Compound & Symmetry & System & Functional & Result \\
\hline
ZrIr4Sn6 & - & (001) film, about 10 Å thick (on the ordered crystal's own axes) & HSE06 hybrid DFT & theoretical band gap E_g 0.00 eV \\
Ti4AgZn & P4/mmm & - & DFT (PBEsol) & volume 16.1 A^3/atom \\
orthorhombic Mg₃O₇Zn₄ & Imm2, #44 & neutral vacant O site (site 3 of 4), 28-atom simulation cell, with respect to the elemental phases & MACE-MPA-0 (machine-learned potential) & formation enthalpy 4.73 eV \\
CsInBiH & P3m1 & (11-20) surface, 9.5 Å film & HSE06 hybrid DFT & electron affinity (EA) 2.36 eV \\